First-principles data

| Crystal | Symmetry | System | Theory | Remark | Principal ²⁷Al hyperfine coupling of smallest magnitude [MHz] | ²⁷Al principal hyperfine constant A_ii (middle in magnitude) [MHz] | Aluminum-27 A-tensor principal value with the largest magnitude [MHz] |
|---|---|---|---|---|---|---|---|
| α-Al2O3 | R-3c | Fe_i defect, charge -1, spin 1/2, about C1 symmetry, nucleus: Al with 6 O at 1.84 to 1.98 Å and 1 Fe at 2.26 Å, 2.26 Å from the atom with the most spin | HSE06 hybrid DFT | this charge is never the stable one; the isotropic part lacks core polarization | -17.3 | -22.3 | -23.4 |
| wurtzite AlN | - | O_N-H_i, charge +1, spin 1/2, about Cs symmetry, nucleus: Al with 4 N at 1.88 to 1.90 Å, 4.01 Å from the atom with the most spin | HSE06 hybrid DFT | this charge is never the stable one; the isotropic part lacks core polarization | 18.5 | 18.5 | 25.0 |